According to N12, Nb₂H [C2/m, No. 12] has a ΔE_f of -0.12 eV atom⁻¹.

At the BEEF-vdW level, V2Nb2CN [P3m1] shows a DOS within ~0.2 eV of E_F of 0.495 states/eV per atom.

According to PBEsol, Zr₃AgZn₂ [P4/mmm, No. 123] has an atomic volume of 18.3 Å³ per atom.

According to Stillinger-Weber (force field), wurtzite zinc sulphide [P6₃mc, No. 186] (under +6.75% shear between [0001] and [11-20]) has a strain energy E_s of 6.619 meV per atom and a shear stress of 1.775 GPa.

According to LDA, Y₃C [Immm, No. 71] has a DOS within ~0.2 eV of E_F of 1.308 states/eV per atom and an average band velocity magnitude at E_F of 2.241 10⁵ m/s.

At the PBEsol level, InGa₂AlAs₄ [Pmm2, No. 25] (biaxial ε_∥ = -0.8%, (001) plane) (remark: without LO-TO splitting) shows a top zone-centre optical mode of 370 cm^-1.

According to LDA, VZr₂Se₆ [P-31m, No. 162] (remark: doubtful: it includes the strain energy of another functional's geometry) has a ΔE_f of -1.05 eV atom⁻¹.

At the rSCAN level, MoSn2 [I4/mcm] shows a DOS within ~0.2 eV of E_F of 0.429 states/eV per atom.